Computed values

Calculations on a Sn2Pd4ScMg(11-20) slab (R-3m) (6.8 Å thin film) with HSE06 (remark: doubtful) yield a DOS within ~0.2 eV of EF of 0.409 states/eV per atom.